* 3C-SiC (space group F-43m), Ni on Si's site, 3C polytype, charge -1, spin 3/2, about Td symmetry, nucleus: C with 3 Si at 1.85 Å and 1 Ni at 1.98 Å, 1.98 Å from the atom with the most spin, mean of 4 alike: r2SCAN on HSE06 geometries (remark: in a test radical the isotropic part was over 25% off the all-electron value) isotropic ¹³C hyperfine coupling a 18.2 MHz, axial ¹³C hyperfine coupling b (A∥ = a + 2b) 6.35 MHz
* Ti segregated at the Σ3 (112)[1-10] symmetric tilt grain boundary in fcc Rh, 1 solute atom per 0.71 nm²: RPBE (remark: the same calculation in r2SCAN missed its lab check) segregation energy from a substitutional site in bulk Rh (negative if bound) (most stable site) -0.09 eV